3C-SiC (F-43m), Au on C's site, charge +1 by HSE06 (partly with r2SCAN force constants) + T-matrix (remark: not checked against measurements; the defect's scattering is probably a little low; a charged defect's resonance can depend on the cell's size; rough, as its electronic state depends on the k-points; the force constants are rough) => lowest resonant phonon-scattering frequency (sharp or broad, from the scattering phase shifts) 2.7 THz